| crystal | space group | system | functional | result |
|---|---|---|---|---|
| Y2SSeH2 | P-3m1 | - | WC | orientationally averaged effective hole mass (harmonic average) 0.220 m0 |
| HfMo2N3 | P6_322 | (10-10) surface plane, 8.7 Å film | HISS | density of states within about 0.2 eV of the Fermi energy 0.328 states/eV per atom |